DFT results

PBEsol on HSE06 geometries gives a complex of a substitutional C impurity at the O site and a substitutional Mg impurity at the Zr site in monoclinic zirconium(IV) oxide [P21/c] (S = 1/2 center of charge -1 and roughly C1 symmetry, on the O site coordinated by 3 Zr at 2.09 Å on average) (remark: this charge is never the stable one) a sum of C atomic spin populations of 0.55 electrons, a sum of Mg atomic spin populations of 0.00 electrons, a sum of O atomic spin populations of 0.26 electrons and a sum of Zr atomic spin populations of 0.19 electrons. HSE06 predicts that a complex of a C-on-Si antisite and a substitutional Ga impurity at the Si site in 4H-carborundum (polytype: 4H, defect charge: 0, total spin: 1/2, sites: hexagonal Si and quasi-cubic Si, approx. defect point group: Cs) has a sum of C atomic spin populations of 0.91 electrons, a sum of Ga atomic spin populations of 0.05 electrons and a sum of Si atomic spin populations of 0.04 electrons.